First-principles data

According to ωB97M(2) with measured sublimation enthalpies, the reaction IrF6(g) + 3 SiH(CH3)3(g) → Ir(s) + 3 SiF(CH3)3(g) + 3 HF(g) (remark: the same calculation in ωB97M-V missed its lab check) has a ΔH(298 K) of reaction of -11.37 eV. According to r2SCAN+rVV10, Hf-substituted anatase TiO₂ (5 Hf on Ti sites per 8 formula units) (single SQS, zero stress, space group P2, ideal anatase axes with a ≤ b) (remark: not checked against measurements) has a unit cell parameter a of 3.904 Å, a lattice parameter b of 3.904 Å, a lattice parameter c of 10.183 Å, a formula-unit volume of 38.79 Å3 and a maximum lattice angle deviation from 90° of 0.2 degrees. According to r2SCAN+rVV10, a C atom (in C5H11O2; bonded to 3 H and C; one of 3 alike) of reacted tBuCOOH (turned into C5H11O2 (with H from the slab, on Si)) on (100)-oriented Si₀.₅Ge₀.₅ in the 2×1 dimer reconstruction with one chemisorbed H at every dimer atom (adsorbed at an areal density of 0.82/nm²) (remark: one random arrangement of the alloy; other products may be lower) has a bonded C–H distance of 1.09 Å, a C–C bond length of 1.53 Å and a z coordinate relative to the highest non-hydrogen atom of the slab without adsorbate of 4.7 Å. At the r2SCAN+rVV10 level, a restructured surface of fluorine-containing amorphous HfO₂ following uptake of 1.7 HF per nm² (1.20 nm² surface cell) (remark: a rebuilt layer, which a real surface needn't reach; one patch of a glass that a learned potential made) shows a vacuum-referenced VBM of the slab's upper half of -7.06 eV and a lowest unoccupied state in the upper half of the slab, referenced to the vacuum level of -2.71 eV.